Within GGA-PBEsol, La on the Np site in YNpSb₂ in P4/mmm (site fraction 1/8) is found to have a density of states within about 0.4 eV of the Fermi level of 1.705 states/eV per atom, a spin polarisation near the Fermi level of 89.82 %, a net spin moment of the cell of 27.34 μB and a largest spin moment on one atom of 3.607 μB.

Ba₂Sr₂P₂O in I4/mmm was studied in DFT-LDA (remark: without LO-TO splitting), where its highest zone-center phonon equals 356 cm-1.